amorphous Si3N4 (NH2: 4.3 nm⁻², NH: 4.3 nm⁻²), surface N atom (bonded to 3 Si, and to Hf of the adsorbate; 1.4 Å below the adsorbate-free surface's top heavy atom) beside reacted HfI4 (split into HfI3 (on N) and I (on Si)), adsorbed at a surface density of 0.86 × 10¹⁴ per cm² | r²SCAN+rVV10 (remark: one small patch, and a learned potential made the glass; the surface is metastable, as it has a lower form; other products may be lower) | shortest N-Si bond distance 1.76 Å | maximum bond distance r_max(N–Si) 1.88 Å | distance from surface N to the bonded Hf atom of the adsorbate 2.47 Å